Computed values

| Compound | System | Method | Remark | Result |
|---|---|---|---|---|
| amorphous gallium-zinc oxide (1:1 Ga:Zn) | O atom (neighbours Ga at 1.88 Å (which has 4 O), Ga at 1.88 Å (4 O), Ga at 1.89 Å (4 O); 2.84 Å from the defect) at an O vacancy holding one H (charge +1; as H on metal; the missing O was bonded to 1 Ga and 3 Zn; nearest metals Zn at 2.0 Å, Zn at 2.0 Å, Ga at 2.1 Å, Zn at 2.1 Å and Ga at 3.2 Å) | HSE06 ΔSCF on r2SCAN geometries | not checked against measurements; a learned potential made the glass; without the cell's charged background, about 0.2 eV higher per unit of positive charge | core-level O 1s binding-energy shift (relative to its element's mean in the defect-free film) 0.59 eV |
| InP | antisite P on the In sublattice adjacent to antisite P on the In sublattice (P_In–P_In), charge +2, Cs symmetry, local vibrational mode: the highest of 12 found about its light atoms, shared by the defect's P and P | r2SCAN | the defect has a further local mode, which wasn't calculated; further local modes may be missing; may depend on the cell's size and k-points | share of the mode's kinetic energy (on the defect's P with the longer distance to its nearest P) 0.33; share of the mode's kinetic energy (on a P 2.25 Å from the defect's P, the higher in share of 2 such) 0.28; share of the mode's kinetic energy (on the defect's P with the shorter distance to its nearest P) 0.18; share of the mode's kinetic energy (on a P 2.25 Å from the defect's P, the lower in share of 2 such) 0.07; share of the mode's kinetic energy (on a P 2.29 Å from the defect's P, the higher in share of 2 such) 0.03; share of the mode's kinetic energy (on a P 2.29 Å from the defect's P, the lower in share of 2 such) 0.03 |